Simulation summary

CoAl2 (Fm-3m) was studied in HSEsol, where its calculated band gap Eg equals 0.0 eV.
Within GFN1-xTB (tight binding), boron nitride (Fmm2) ([100], [010] shear strain component = +4.5%) is found to have a strain energy of 0.039 meV per atom and a τ of 0.035 GPa.
Within GGA-PBEsol, Zr4N5 (I4/m) is found to have a heat of formation of -1.7 eV atom⁻¹.
Within r²SCAN, AlB2-type niobium diboride (P6/mmm) is found to have a ΘD (elastic) of 870.0 K. In the lab, it shows a Debye temperature of 720 K (300 K).
SrCaO4 (C2) was studied in r²SCAN, where its atomic volume equals 14 A^3/atom.
Within EAM (force field), TaCo4Cu (F-43m) (+4.5% biaxial strain in the (001) plane, other dimensions held) is found to have a strain energy of 50.78 meV per atom and an avg. in-plane stress (+ = tension) of 13.00 GPa.
ordered ZrI2.5Br0.5 (Amm2) (fixed Zr2I5Cl cell) was studied in rVV10 (remark: doubtful: a control may not isolate what it is meant to, or may not be quite as described), where its isotropic shear modulus μ (Hill approximation) equals 11.18 GPa and its Hill Young's modulus EH equals 27.74 GPa.
lithium nitridoferrate(II) (Immm) was studied in r²SCAN (remark: doubtful: this method may have relaxed the cell to another structure than the given one), where its density of electronic states g(E) within roughly 0.2 eV on either side of the Fermi level equals 0.354 states/eV per atom, its spin polarisation of the electronic states near the Fermi level equals 61.16 %, its largest atomic spin magnetic moment equals 2.294 Bohr magnetons and its local orbital moment on the most magnetic species equals 0.058 Bohr magnetons.
NbRuIrCu (Pmmm) (+2.4% biaxial strain in the (001) plane) was studied in r²SCAN, where its longest Nb bond length in the first coordination shell equals 2.801 angstrom and its strain perpendicular to the (001) plane equals -2.452 %.
TeSbCl (P3m1) was studied in HSE06+D3, where its incompressibility equals 19 GPa.
Within GGA-PBEsol, NaAg3HfTe4 (P-43m) is found to have a heat of formation of -0.4 eV atom⁻¹.
Ba4SnGeBi4 (Cm) ((010)-plane biaxial strain: -1.2%) was studied in HSE, where its calculated band gap Eg equals 0.0 eV.